Computed values

Calculations on the reaction TiI4 → TiI3* + I* on bare (0001) face of ruthenium (at a gas pressure of 10 Pa, in a 1.01 nm² simulation cell) with transition-state theory on optB88-vdW//r²SCAN+rVV10 (remark: r2SCAN+rVV10 missed its lab check on sticking probabilities; a lower path may exist) yield a log10 of the reaction probability at 250 °C of 0.0.